Sr2In2O5 (space group I-42m)
functional: LDA
mean electronic relative permittivity: 4.350
long-wavelength refractive index (mean over directions): 2.086
birefringence (extraordinary less ordinary index): 0.029

potassium sodium tin oxide (K2Na2SnO4) (space group C2/m), fixed K2Na2PbO4 cell
functional: SevenNet-l3i5+D3(BJ) (machine-learned potential)
lowest optical phonon at the zone centre (negative if imaginary): 101.4 cm⁻¹